DFT results

At the OFR2 level, a silicon dopant on a phosphorus site in monoclinic FePS (P21/c) (12.5% Si) shows a net spin moment of the cell of 0.995 μB and a largest spin moment on one atom of 0.719 μB.
According to r²SCAN, a germanium dopant on an indium site in tetragonal ordered LiIn0.5Ga0.5S2 (I-4) (1 in 4) has a net spin moment of the cell of 1 μB and a largest spin moment on one atom of 0.196 μB.
At the r²SCAN level, Hf substituting for Ba in rock-salt BaO (Fm-3m) (1 in 16) (remark: doubtful) shows a net spin moment of the cell of 0.424 μB and a largest spin moment on one atom of 0.013 μB.
According to r²SCAN+D3(BJ)-ATM, a neutral N vacancy (site 5 of 8) in Ga2AlB5N8 (Pm) (32-atom cell) (remark: doubtful) has a net spin moment of the cell of 0.125 μB and a largest spin moment on one atom of 0.037 μB.
At the SCAN+rVV10 level, Bi substituting for Te (site 2 of 3) in Mg3Cd2ZnTe6 (P-4m2) (1 in 24) (remark: doubtful) shows a net spin moment of the cell of 1 μB and a largest spin moment on one atom of 0.249 μB.
According to mTASK, Y substituting for Am in a sheet of AmOBr (25% Y) has a net spin moment of the cell of 18 μB and a largest spin moment on one atom of 6.111 μB.
At the r²SCAN+D3(BJ)-ATM level, In substituting for Cd (next to 4 Te) in Cd2Zn3S2Te3 (Cm) (1 in 6) (remark: doubtful: the moment doesn't fit the electron count, so bands are partly filled on this k-mesh) shows a net spin moment of the cell of 0.778 μB and a largest spin moment on one atom of 0.156 μB.
At the PBEsol level, a neutral vacant beryllium site (site 2 of 3) in rhombohedral Be3Zn4Te7 (R3m) (42-atom cell) (remark: doubtful) shows a net spin moment of the cell of 0.405 μB and a largest spin moment on one atom of 0.046 μB.
At the r²SCAN level, a neutral cobalt-on-niobium antisite defect in double perovskite Sr2CoNbO6 (Fm-3m) (40-atom cell) (remark: doubtful) shows a net spin moment of the cell of 10 μB.
According to r²SCAN+rVV10, a neutral vacant ruthenium site in monoclinic RuFeTe4 (P2/m) (24-atom cell) (remark: doubtful: the moment doesn't fit the electron count, so bands are partly filled on this k-mesh) has a net spin moment of the cell of 1.838 μB and a largest spin moment on one atom of 0.832 μB.
At the r²SCAN level, C substituting for N in Th2NAsO (P3m1) (1 in 6) shows a net spin moment of the cell of 1.002 μB and a largest spin moment on one atom of 0.311 μB.
According to PBEsol, a neutral vacant hafnium site (site 1 of 3) in trigonal ordered Hf0.75Ti0.25S0.5Se1.5 (P3m1) (48-atom cell) (remark: doubtful: the moment doesn't fit the electron count, so bands are partly filled on this k-mesh) has a net spin moment of the cell of 1.75 μB and a largest spin moment on one atom of 0.309 μB.